Compound, Symmetry, Functional, Remark, Largest on-site spin moment [μ_B]
Sb2AlFeO6, Pmm2, PBEsol, not the ground state, 3.866